compound & symmetry & system & functional & density of states N(E) averaged over approximately E$_{F}$ ± 0.2 eV [states/eV per atom] \\
\hline
nickel trialuminide (NiAl$_{3}$) & Pnma & (010) face, 3.7 Å thick layer & optB88-vdW & 0.851 \\